We ran LAK ΔSCF on r2SCAN geometries on a Ga atom (neighbours O at 1.82, 1.84, 1.84 and 1.90 Å; nearest metal In at 3.01 Å; 2.5 Å from the defect) at interstitial H (charge +1; as a hydroxyl; nearest metals Ga at 2.5 Å, Zn at 2.5 Å, Zn at 2.7 Å, Ga at 2.8 Å and Ga at 3.0 Å) in InGaZnO₄ with an amorphous structure (remark: not checked against measurements; a learned potential made the glass; includes a lasting rearrangement of the glass; without the cell's charged background, about 0.2 eV higher per unit of positive charge) and found that its XPS chemical shift ΔEb of the Ga 2p level relative to its mean in the defect-free film is 0.22 eV. When a Ga atom (bonded to 4 O at 1.82 to 1.90 Å; 2.9 Å from the defect's centre; 6.9 Å into the amorphous InGaZnO4 from the interface) at an O vacancy (charge +2; 5.2 Å into the amorphous InGaZnO4 from the interface) in a stack of bilayer of a-HfO₂ on top of a-InGaZnO₄ is calculated with r2SCAN ΔSCF on HSE06 geometries (remark: atoms' shifts narrowly missed their lab check; one small model of the interface; includes a wider rearrangement of the stack; atoms move off their sites), the ΔBE(Ga 2p) vs. the interior mean of defect-free amorphous InGaZnO₄ is -0.02 eV. We ran LAK ΔSCF on r2SCAN geometries on a Ga atom (neighbours O at 1.83, 1.84 and 1.92 Å; H at 1.60 Å; nearest metal Ga at 2.97 Å; 1.6 Å from the defect) at an O vacancy holding one H (charge +1; as H on metal; the missing O was bonded to 1 In, 1 Ga and 1 Zn; nearest metals Ga at 1.6 Å, In at 2.1 Å, Zn at 2.4 Å, Zn at 3.2 Å and Zn at 3.3 Å) in amorphous indium gallium zinc oxide with an atomic ratio of In:Ga:Zn = 1:1:2 (remark: not checked against measurements; a learned potential made the glass; without the cell's charged background, about 0.2 eV higher per unit of positive charge) and found that its XPS chemical shift ΔEb of the Ga 2p level relative to its mean in the defect-free film is 0.27 eV. We ran r2SCAN ΔSCF on a defect pair of As-site Si and a vacant Ga site in zinc blende gallium arsenide (charge -2, atom: Ga with 1 Si at 2.40 Å and 3 As at 2.45 to 2.50 Å, 2.4 Å from the defect) (remark: such values missed their lab check, which had only other elements; one k-point can split like atoms by about 0.3 eV) and found that its Ga 2p BE shift vs. pristine crystal is -0.64 eV, its initial-state component of the gallium 2p XPS chemical shift, referenced to the defect-free host is -0.55 eV and its final-state contribution to the Ga 2p core-level shift relative to the perfect crystal is -0.09 eV. We ran r2SCAN ΔSCF on a metal with a share of the trapped electrons at an O vacancy (charge 0) in amorphous indium gallium zinc oxide with an atomic ratio of In:Ga:Zn = 2:1:1 (remark: not checked against measurements; a learned potential made the glass; some sites may ionize in a larger cell) and found that its Ga 2p binding energy minus its mean value in the defect-free film (averaged over 16 Ga sites) is -0.27 eV, its Ga 2p BE shift vs. the defect-free film's Ga mean (lowest of 16 Ga sites) is -0.57 eV, its shift in Ga 2p core-electron binding energy (ΔCEBE) from the Ga average of the film without defects, maximum of 16 gallium sites is 0.07 eV, its 1σ scatter in ΔEB(Ga 2p) over 16 sites where the atom is Ga is 0.19 eV, its Zn 2p binding energy minus its mean value in the defect-free film (averaged over 5 Zn sites) is 0.22 eV and its Zn 2p BE shift vs. the defect-free film's Zn mean (lowest of 5 Zn sites) is -0.11 eV. We ran r2SCAN ΔSCF on a Ga atom (neighbours O at 1.82, 1.84, 1.86 and 1.91 Å; nearest metal Ga at 2.97 Å; 2.85 Å from the defect) at an O vacancy (charge +2; the missing O was bonded to 3 Ga; nearest metals Ga at 2.6 Å, Ga at 2.8 Å, Ga at 2.8 Å, Ga at 3.0 Å and Ga at 3.2 Å) in amorphous Ga2O3 (remark: not checked against measurements; a learned potential made the glass; without the cell's charged background, about 0.2 eV higher per unit of positive charge) and found that its XPS chemical shift ΔEb of the Ga 2p level relative to its mean in the defect-free film is 0.60 eV. When a Ga atom (neighbours O at 1.83, 1.86 and 1.93 Å; H at 1.58 Å; nearest metal Zn at 2.98 Å; 1.58 Å from the defect) at interstitial H (charge -1; as H on metal; nearest metals Ga at 1.6 Å, In at 2.2 Å, Zn at 3.2 Å, Zn at 3.3 Å and Zn at 3.3 Å) in amorphous In-Ga-Zn oxide (In:Ga:Zn = 3:1:2) is calculated with r2SCAN ΔSCF (remark: not checked against measurements; a learned potential made the glass; usually not the lowest form at this charge; without the cell's charged background, about 0.2 eV higher per unit of positive charge), the XPS chemical shift ΔEb of the Ga 2p level relative to its mean in the defect-free film is -0.31 eV. We ran HSE06 ΔSCF on r2SCAN geometries on a Ga atom (neighbours O at 1.78, 1.90, 1.93 and 1.97 Å; nearest metal Ga at 2.84 Å; 2.37 Å from the defect) at an O vacancy (charge +2; the missing O was bonded to 1 Ga and 2 Zn; nearest metals Zn at 1.9 Å, Ga at 2.4 Å, Zn at 2.5 Å, Ga at 2.8 Å and Zn at 3.6 Å) in amorphous indium gallium zinc oxide with an atomic ratio of In:Ga:Zn = 1:3:6 (remark: not checked against measurements; a learned potential made the glass; without the cell's charged background, about 0.2 eV higher per unit of positive charge) and found that its XPS chemical shift ΔEb of the Ga 2p level relative to its mean in the defect-free film is 0.66 eV. When a Ga atom (with a share of the trapped electrons; neighbours O at 1.83, 1.88 and 1.94 Å; nearest metal Ga at 2.48 Å; 1.69 Å from the defect) at an O vacancy (charge 0; the missing O was bonded to 1 In and 2 Ga; nearest metals Ga at 1.4 Å, Ga at 1.7 Å, In at 2.3 Å, Ga at 3.5 Å and Zn at 3.6 Å) in amorphous indium gallium zinc oxide with an atomic ratio of In:Ga:Zn = 2:3:1 is calculated with r2SCAN ΔSCF (remark: not checked against measurements; a learned potential made the glass), the XPS chemical shift ΔEb of the Ga 2p level relative to its mean in the defect-free film is -0.29 eV. We ran HSE06 ΔSCF on r2SCAN geometries on the metal atom (of those within 4 Å) whose 1s level changes most at an O vacancy (charge +2) in amorphous indium gallium zinc oxide with an atomic ratio of In:Ga:Zn = 1:4:1 (remark: not checked against measurements; a learned potential made the glass; without the cell's charged background, about 0.2 eV higher per unit of positive charge; some sites include a lasting rearrangement of the glass) and found that its Ga 2p binding energy minus its mean value in the defect-free film (averaged over 6 Ga sites) is 0.60 eV, its Ga 2p BE shift vs. the defect-free film's Ga mean (lowest of 6 Ga sites) is 0.10 eV and its shift in Ga 2p core-electron binding energy (ΔCEBE) from the Ga average of the film without defects, maximum of 6 gallium sites is 0.96 eV. When the nearest metal to an H on metal at interstitial H (charge -1) in amorphous indium gallium zinc oxide with an atomic ratio of In:Ga:Zn = 2:2:1 is calculated with r2SCAN ΔSCF (remark: not checked against measurements; a learned potential made the glass; without the cell's charged background, about 0.2 eV higher per unit of positive charge; some sites include a lasting rearrangement of the glass; most sites probably have a lower form), the Ga 2p binding energy minus its mean value in the defect-free film (averaged over 10 Ga sites) is -0.15 eV, the Ga 2p BE shift vs. the defect-free film's Ga mean (lowest of 10 Ga sites) is -0.44 eV, the shift in Ga 2p core-electron binding energy (ΔCEBE) from the Ga average of the film without defects, maximum of 10 gallium sites is 0.32 eV, the ΔBE(Ga 2p) vs. the defect-free film's Ga mean, avg. of the 3 sites bonded to 3 O + 1 H is -0.04 eV, the ΔBE(Ga 2p) vs. the defect-free film's Ga mean, avg. of the 6 sites bonded to 4 O + 1 H is -0.15 eV and the Zn 2p binding energy minus its mean value in the defect-free film (averaged over 7 Zn sites) is 0.01 eV. When a Ga atom (neighbours O at 1.84, 1.86, 1.89, 1.96 and 2.06 Å; nearest metal Ga at 2.84 Å; 2.56 Å from the defect) at an O vacancy (charge +2; the missing O was bonded to 3 Ga; nearest metals Ga at 2.3 Å, Ga at 2.3 Å, Ga at 2.6 Å, Ga at 2.8 Å and Ga at 3.5 Å) in amorphous Ga-Zn oxide (Ga:Zn = 5:1) is calculated with r2SCAN ΔSCF (remark: not checked against measurements; a learned potential made the glass; without the cell's charged background, about 0.2 eV higher per unit of positive charge), the XPS chemical shift ΔEb of the Ga 2p level relative to its mean in the defect-free film is -0.20 eV.